rev-vdW-DF2//r2SCAN+rVV10 gives the reaction NH3(g) → NH2* + H* (dissociative adsorption; NH2 goes to the Al atom and H to the N atom) at two bonded surface atoms (bare Al and bare N) on bare AlN(10-10) surface (in-plane supercell area 1.23 nm²) (remark: r2SCAN+rVV10 missed its lab check on barriers) an energy barrier measured from the adsorbed state of 0.76 eV, an ETS relative to separated reactants of -1.06 eV and a reverse reaction barrier of 1.27 eV.
HSE06-D3(BJ)//r2SCAN+rVV10 with a ωB97M-V cluster correction predicts that the etch step (*O)SiF3 + HF(g) → *OH + SiF4(g) (HF breaking the last Si-O back bond; once the site has reacted with 1 HF) on non-crystalline SiO2 bearing 4.1 fluorine atoms per nm² (surface Si with pre-reaction bonds to F of 1.56, 1.57 and 1.57 Å and to O of 1.61 Å, of which the 1.61 Å one breaks, lateral cell area 1.45 nm²) (remark: r2SCAN+rVV10 missed its lab check on barriers; one patch of a glass that a learned potential made; one site of one small amorphous model; the surface is metastable, as it has a lower form) has an activation energy Ea with respect to the adsorbed reactant state of 1.12 eV, a TS energy relative to isolated reactants of 0.89 eV and a backward activation energy Ea,b (adsorbed products as reference) of 1.33 eV.
rev-vdW-DF2//r2SCAN+rVV10 gives the reaction PH3(g) → PH2* + H* (dissociative adsorption; PH2 goes to the Ga atom and H to the As atom) at two bonded surface atoms (bare Ga and bare As) on bare GaAs(110) surface (in-plane supercell area 1.35 nm²) (remark: r2SCAN+rVV10 missed its lab check on barriers) an energy barrier measured from the adsorbed state of 1.35 eV, an ETS relative to separated reactants of 0.69 eV and a reverse reaction barrier of 1.10 eV.
rev-vdW-DF2//r2SCAN+rVV10 predicts that the reaction SiCl3* + H* → SiCl2* + HCl(g) (elimination from an adsorbed fragment; the group's Cl leaves with the other site's H, and its Si atom bonds to that site) at the two atoms of one dimer (Si-SiCl3 and Si-H) on otherwise H-terminated Si(001)-(2×1) (in-plane supercell area 2.36 nm²) (remark: not checked against measurements) has an activation energy barrier (Ea) of 2.75 eV and an energy barrier of the reverse surface reaction, from adsorbed products of 0.76 eV.
r2SCAN on r2SCAN+rVV10 geometries predicts that the reaction Si-N + HF → Si-F + H-N of one molecule with one Si-N bond in non-crystalline Si3N4 (attack on the Si of an SiN4 unit at one 1.78 Å bond chosen for a low saddle point, leaving N shared by 3 Si at 116° and 125° to that bond) (remark: barely checked against measurements; a learned potential made the glass; probably about 0.2 eV too low, to judge by coupled cluster on molecules; next to no barrier is left with zero-point energy; the attacked bond doesn't fully break) has a ΔE‡ relative to the molecule's lowest minimum beside the bond of 0.08 eV.
rev-vdW-DF2//r2SCAN+rVV10 gives the reaction O-H* + AlMe2(OiPr) → O-AlMe(OiPr)* + CH4 (first ligand exchange) on hydroxylated hexagonal-phase La2O3 (0001) (OH coverage = 10.0 nm⁻²) (in-plane supercell area 1.20 nm²) (remark: r2SCAN+rVV10 missed its lab check on barriers; a higher saddle may lie on the way) an energy barrier measured from the adsorbed state of 0.81 eV, an ETS relative to separated reactants of -1.74 eV and an energy barrier of the reverse surface reaction, from adsorbed products of 1.78 eV.
r2SCAN+rVV10 gives the reaction O-H* + SiPh(OMe)3 → O-SiPh(OMe)2* + MeOH (SiPh(OMe)3 = trimethoxy(phenyl)silane) on amorphous Al2O3 with 7.2 OH per 100 Å² of surface (in-plane cell area 2.22 nm²) (remark: this method missed its lab check on barriers; a higher saddle may lie on the way; a lower path may exist; an unconfirmed saddle; one patch of a glass that a learned potential made; the saddle may be that of another motion; the slab has a lower form) a reaction barrier from the adsorbed state of 0.31 eV and an ETS relative to the separated reactants of -1.36 eV.
RPBE//r2SCAN+rVV10 predicts that the reaction SiH3CH3(g) → SiH3* + CH3* (dissociative adsorption; SiH3 goes to the Ge atom and CH3 to the Si atom) at neighbouring atoms of two dimers in one row (bare Si and bare Ge) on otherwise H-covered Si(001)-2×1 (2.36 nm² cell) (remark: r2SCAN+rVV10 missed its lab check on barriers) has an energy barrier measured from the adsorbed state of 1.10 eV, an ETS relative to separated reactants of 1.09 eV and a reverse reaction barrier of 2.82 eV.
RPBE//r2SCAN+rVV10 predicts that the reaction H2O → OH* + H* (dissociative adsorption) on uncovered Rh(111) surface (in-plane supercell area 0.99 nm²) (remark: r2SCAN+rVV10 missed its lab check on barriers; its electronic state is in doubt; r2SCAN+rVV10's magnetism here may be an artefact) has an energy barrier measured from the adsorbed state of 1.01 eV, an ETS relative to separated reactants of 0.95 eV and a reverse reaction barrier of 0.80 eV.
r2SCAN+rVV10 predicts that the reaction O-H* + Ru(cymene)(chd) → O-Ru(chd)(cymene·H)* (Ru(cymene)(chd) = (1,3-cyclohexadiene)(p-cymene)ruthenium) on Cu2O(100) with 5.6 bridging OH per nm² (a model of copper's native oxide) (1.43 nm² cell) (remark: this method missed its lab check on barriers; a lower path may exist; crowded by its periodic images) has a reaction barrier from the adsorbed state of 1.85 eV.
HSE06-D3(BJ)//r2SCAN+rVV10 predicts that the reaction C2H2(g) → C2H2* (addition to dangling bonds; one C atom bonds to the bare site) at a bare C atom at a step's edge on otherwise H-passivated 4H-SiC(0001) surface with bilayer-high steps (H bonded to a neighbouring C, A = 2.62 nm² per cell) (remark: r2SCAN+rVV10 missed its lab check on barriers) has an energy barrier measured from the adsorbed state of 0.31 eV, an ETS relative to separated reactants of 0.06 eV, a reverse reaction barrier of 1.17 eV and a ΔE‡_overall, largest rise from any state to a subsequent one of 0.31 eV.
RPBE//r2SCAN+rVV10 gives the etch step *Ir + *O → IrO(g) (the Ir is an adatom, and takes O from the terrace) on Ir(111) with 1.0 O per nm² on its terrace (1.02 nm² cell) (remark: not checked against measurements; a higher saddle may lie on the way; its electronic state is in doubt) a forward activation energy of 0.56 eV and a transition-state energy relative to the adsorbed products of 0.71 eV.
RPBE//r2SCAN+rVV10 gives the reaction N-H* + Hf(NMe2)4 → N-Hf(NMe2)3* + HNMe2 (first ligand exchange) on NH2/H-terminated GaN(10-10), with one NH2 per surface Ga and one H per surface N (in-plane supercell area 0.99 nm²) (remark: r2SCAN+rVV10 missed its lab check on barriers) an energy barrier measured from the adsorbed state of 1.09 eV, an ETS relative to separated reactants of 2.25 eV, an energy barrier of the reverse surface reaction, from adsorbed products of 0.48 eV and an energetic span of the reaction path, desorption included (largest rise from any state to a later one) of 2.25 eV.
r2SCAN+rVV10 gives the reaction [C4H10O3Si]H* + MoCl5 → [C4H10O3Si]MoCl4* + HCl at a full inhibitor layer of butyltrihydroxysilane (bound by Si(nBu)(OH)3 → SiC4H11O3* + ½ H2; 5.6 per nm²) on TiN(100) (clean surface) (in-plane cell area 1.78 nm²) (remark: not checked against measurements; from a constrained structure, not a true saddle; the adsorbed precursor is ionized, so this holds only at about one per cell) a reaction barrier from the adsorbed state of 5.17 eV.
RPBE//r2SCAN+rVV10 predicts that the reaction HexSH → C6H13S* + H* (by C-H scission; HexSH = hexanethiol) on bare Ru(0001) slab (in-plane cell area 1.01 nm²) (remark: r2SCAN+rVV10 missed its lab check on barriers; a lower path may exist) has a reaction barrier from the adsorbed state of 0.87 eV and an ETS relative to the separated reactants of 0.55 eV.
ωB97M-V//r2SCAN+rVV10 gives the reaction TiCl4 → TiCl3* + Cl* on amorphous HfO2 with 6.7 OH per nm² (1.19 nm² cell) (remark: r2SCAN+rVV10 missed its lab check on barriers; a lower path may exist; a proton moves first, over the path's highest saddle; includes a surface proton's move; one patch of a glass that a learned potential made; other bonds change too; the adsorbed molecule has a nearly broken bond) a reaction barrier from the adsorbed state of 0.54 eV.
rev-vdW-DF2//r2SCAN+rVV10 gives the reaction [C4H9O3P]H* + MoO2Cl2 → [C4H9O3P]MoO2Cl* + HCl at a full inhibitor layer of butylphosphonic acid (bound by BuPO3H2 → PC4H10O3* + ½ H2; 5.9 per nm²), less one molecule per cell, on bare Mo(110) slab (in-plane cell area 1.54 nm²) (remark: not checked against measurements; from a constrained structure, not a true saddle; the adsorbed precursor is ionized, so this holds only at about one per cell; the reference layer relaxed to a lower form) a reaction barrier from the adsorbed state of 2.40 eV.
HSE06-D3(BJ)//r2SCAN+rVV10 predicts that the reaction O-H* + Ru(EtCp)(NC4H4) → O-Ru(NC4H4)* + EtCpH (Ru(EtCp)(NC4H4) = (ethylcyclopentadienyl)(pyrrolyl)ruthenium) on amorphous MoO3 with an OH density of 4.1 nm⁻², as a model of native Mo oxide (in-plane cell area 1.46 nm²) (remark: r2SCAN+rVV10 missed its lab check on barriers; one patch of a glass that a learned potential made) has a reaction barrier from the adsorbed state of 1.42 eV and an ETS relative to the separated reactants of 0.07 eV.
r2SCAN+rVV10 gives the reaction SiH3Cl → SiH3* + Cl* on bare Ge(100) in the p(2×2) buckled-dimer reconstruction (in-plane cell area 1.28 nm²) (remark: this method missed its lab check on barriers; a lower path may exist) a reaction barrier from the adsorbed state of 0.26 eV and an ETS relative to the separated reactants of -0.19 eV.